DFT results

With DFT-r2SCAN, we obtain for As₄SeTh₅ [Immm, #71] an incompressibility of 105 GPa.